Calculated properties

We ran hybrid DFT (HSE06) on an O vacancy with one H inside, in amorphous GaZnO (cation ratio Ga:Zn = 1:1) (averaged over sites) (remark: a learned potential made the glass; not checked against measurements; the RPA puts such levels lower in energy; some of its traps are shallow in r2SCAN, and may ionise in a larger cell) and found that its transition level below conduction band (+1/-1) is -0.15 eV and its transition level below conduction band (+1/-1, after any downhill hop at each charge) is -0.20 eV.

We ran hybrid DFT (HSE06) on a self-trapped hole center in the peroxide configuration (q = +2) in amorphous In-Ga-Zn oxide (10:1:1 cation ratio) (avg. of sites at the VB top) (remark: a learned potential made the glass; not checked against measurements, and a related check on crystals missed) and found that its transition level below conduction band (+2/0) is 1.14 eV and its transition level above valence band (+2/0) is 0.92 eV.

We ran DFT (r2SCAN) on O-vacancy defect in low-density a-InGaZnO4 (4.75 g cm⁻³) (168-atom model no. 3) (remark: a learned potential made the glass; not checked against measurements; the RPA puts such levels lower in energy) and found that its transition level below conduction band (+2/0, between each charge's most stable site) is -0.04 eV.

We ran HISS on an interstitial O2 molecule in a-InGaO with In:Ga = 2:1 (at a site beside a void where it rests at charge 0 as a triplet O2 molecule, with O bonded to Ga at 2.33 Å, and O bonded to In at 2.41 Å) (remark: a learned potential made the glass; not checked against measurements, and a related check on crystals missed; one site in one model; includes a lasting rearrangement of the glass) and found that its transition level below conduction band (0/-2) is 1.14 eV and its transition level below conduction band (-1/-2) is 0.47 eV.

We ran DD-PBE0 on O interstitial in amorphous In-Ga-O (In:Ga = 1:5) (at a site where it rests at charge 0 as a peroxide ion, with O bonded to Ga at 1.88 Å, In at 2.13 Å, and O bonded to Ga at 1.86 Å) (remark: a learned potential made the glass; not checked against measurements, and a related check on crystals missed; one site in one model; includes a lasting rearrangement of the glass) and found that its transition level below conduction band (0/-2) is 1.80 eV and its transition level above valence band (0/-2) is 2.52 eV.

When interstitial H in amorphous In-Zn oxide (In:Zn = 5:1) (mean over samples) is calculated with DD-PBE0 (remark: a learned potential made the glass; not checked against measurements), the transition level below conduction band (+1/-1, between each charge's most stable site, counting only the hydride at -1) is -1.03 eV.

We ran DD-PBE0 on one N atom replacing one O atom in amorphous In-Zn oxide (In:Zn atomic ratio 1:5) (site: O, original bond lengths: O–Zn 1.98 and 2.01 Å, O–In 2.16 and 2.23 Å) (remark: a learned potential made the glass; not checked against measurements, and a related check on crystals missed; a single hole may be bound too weakly; one site in one model) and found that its transition level below conduction band (+1/0) is 0.99 eV, its transition level below conduction band (0/-1) is 1.06 eV, its transition level above valence band (+1/0) is 1.71 eV and its transition level above valence band (0/-1) is 1.64 eV.

When F_O in amorphous In-Ga-Zn-O (In:Ga:Zn = 4:1:1) (O site originally coordinated by Ga (1.82 Å) and two In (2.11 and 2.17 Å)) is calculated with HISS (remark: a learned potential made the glass; not checked against measurements; one site in one model), the transition level below conduction band (+1/-1) is -1.32 eV.